Simulation summary

According to r2SCAN+rVV10, an Ru(0001) substrate with a pseudomorphic Ti coating (3 ML) has a work function, φ of 4.59 eV, a d_min(first layer–Ru_sub) of 2.60 Å, a surface-layer spin moment per atom, magnitude, from Hirshfeld analysis of 0.85 Bohr magnetons and a d-band centre of the outermost atomic layer, referenced to the Fermi energy of 1.34 eV.

At the r2SCAN-D4/SMD//B3LYP-D4 with no outer waters level, the aqueous conversion of [Si(H2SiO4)(H3SiO4)(OH)2]⁻ (tetrahedral, singlet, ligand bound by 2 O, protonated at O ×5) to [SiO(H3SiO4)2(OH)]⁻ (tetrahedral, singlet, ligand bound by 2 O, protonated at O ×6) (balanced by liquid water; ligand, in any protonation state: silicate) (remark: not checked against measurements) shows a standard free energy change ΔG° at 25 °C of 14.5 kJ/mol.

At the PBEsol (partly with r2SCAN force constants) + T-matrix and Boltzmann transport level, Bi replacing C in 3C-SiC (F-43m) (defects of charge +1, ignoring scattering from mobile carriers) (remark: the same calculation in r2SCAN missed its lab check on dopants that give free carriers; the defect's scattering is probably a little low; rough, as it's largely extrapolated to long waves) shows a κ_lat(300 K) at a defect concentration of 1×10²¹ cm⁻³ of 34.9 W/m-K.

At the r2SCAN+rVV10 on rescaled rev-vdW-DF2 geometries level, subsurface interstitial O under the Cu(111) surface (2.0 O atoms/nm², most stable site up to 2.15 Å deep) (remark: the same calculation in rev-vdW-DF2 missed its lab check on pure metals) shows an energy change on absorbing O from H2O(g) and releasing H2(g) (negative if energetically favourable) of 2.10 eV and an E_rel with respect to O_ads of 1.51 eV.

According to LAK ΔSCF on r2SCAN geometries, an In atom (neighbours O at 2.12, 2.17, 2.19, 2.24, 2.24 and 2.25 Å; nearest metal In at 3.19 Å; 2.73 Å from the defect) at interstitial H (charge +1; as a hydroxyl; nearest metals In at 2.7 Å, In at 2.7 Å, Ga at 2.9 Å, In at 3.6 Å and Ga at 4.0 Å) in amorphous InGaZnO4 of low density (5.53 g/cm³) (remark: not checked against measurements; a learned potential made the glass; without the cell's charged background, about 0.2 eV higher per unit of positive charge) has a ΔEB(In 3d) with respect to the pristine-film In average of 0.16 eV.

At the harmonic transition-state theory on optB88-vdW//rev-vdW-DF2 level, Al(CH3)(ads) → Al(ads) + CH3(ads) on Ru(10-11) (remark: the same calculation in rev-vdW-DF2 missed its lab check on barriers) shows a log10 of the forward rate constant in s⁻¹ at 200 °C of 4.8, a log10 of the forward rate constant in s⁻¹ at 300 °C of 5.9, a log10 of the forward rate constant in s⁻¹ at 400 °C of 6.8 and a log10(k_rev/s⁻¹) at 300 °C, per site at unit coverages of 6.7.

At the transition-state theory on RPBE//r2SCAN+rVV10 level, the etch step (*O)3Si(OCH3) + HF(g) → (*O)2SiF(OCH3) + *OH (HF breaking the Si-O back bond) on α-cristobalite SiO2(101) at a single-silanol coverage of 4.9 groups/nm² (cell area 1.63 nm²) (remark: r2SCAN+rVV10 missed its lab check on barriers) shows a log10 of the reaction rate per free site in s⁻¹ from the gas phase at 1 Torr and 250 °C of -9.5, a log10 of the reaction rate per free site in s⁻¹ from the gas phase at 1 Torr and 600 °C of -4.7, a log₁₀ of the surface reaction rate constant k (s⁻¹) from the adsorbed state at 25 °C of -14.5, a log₁₀ of the surface reaction rate constant k (s⁻¹) from the adsorbed state at 250 °C of -2.9 and a log₁₀ of the surface reaction rate constant k (s⁻¹) from the adsorbed state at 600 °C of 3.3.

According to B2GP-PLYP-D3(BJ)//ωB97X-D3(BJ), dissociative ionization of gas-phase SF2Cl by electron impact to give SFCl⁺ + F + 2e⁻ (remark: not checked against measurements) has a thermochemical threshold Eth(0 K) of 11.69 eV.

At the harmonic transition-state theory on RPBE//rev-vdW-DF2 level, the reaction SiBr2(CH3)2* → SiBr(CH3)2* + Br* on Mo(110) (remark: the barrier may be too low, as DFT didn't follow the whole path) shows a log10(k_rev/s⁻¹) at 300 °C, per site at unit coverages of 10.4 and a log10 of the probability of reaction per surface impingement from the gas at 300 °C of -8.4.

According to HISS, a regular B-N bond near the interface of h-BN on monolayer MoS2 (1.8 Å into the h-BN from interface 1, total charge 0, reaction: among the atoms of B-N + H2, a step that breaks H-H and forms B-H and N-H) (remark: one path at one site in one model; a more direct path may be much lower; an end point may not be fully relaxed; may include a change elsewhere in the stack; not checked against measurements) has a ΔETS vs. neutral site + H2(g) of 2.82 eV.

At the detailed balance with unit sticking on optB88-vdW//rev-vdW-DF2 level, CH3Cl/ScSi(010) (Sc/Si-terminated, axis convention c < a < b) (remark: the same calculation in rev-vdW-DF2 missed its lab check on binding energies; the program warned about an electronic state) shows a common logarithm of the desorption rate coefficient k_des in s⁻¹ at 200 °C of 8.2, a common logarithm of the desorption rate coefficient k_des in s⁻¹ at 300 °C of 9.3 and a common logarithm of the desorption rate coefficient k_des in s⁻¹ at 400 °C of 10.0.

According to hybrid DFT (HSE06), an interstitial H atom adjacent to an interstitial H atom in Al1 N1 (charge -1, spin 1/2, about C3v symmetry, nucleus: N with 4 Al at 1.88 to 1.90 Å, 2.36 Å from the atom with the most spin, mean of 3 alike) (remark: this charge is never the stable one) has a principal component of A(¹⁴N) with the smallest absolute value of 3.88 MHz, a ¹⁴N A-tensor eigenvalue of intermediate magnitude of 3.93 MHz, a principal ¹⁴N hyperfine coupling constant of largest magnitude of 11.6 MHz and a core spin-polarisation contribution to the ¹⁴N Fermi contact term of -2.27 MHz.